Q: What does r2SCAN+rVV10 give for NaBaIF$_2$ (P4mm)?
A: The electron density-of-states effective mass is 0.43 mₑ, the CB effective density of states at 300 K is 7.2e+18 cm^-3, the energy distance from the lowest conduction band to the next is 0.77 eV, the hole eff. mass is 1.6 mₑ, the valence-band density-of-states effective mass is 14 mₑ and the N$_V$ (300 K) is 1.3e+21 cm^-3.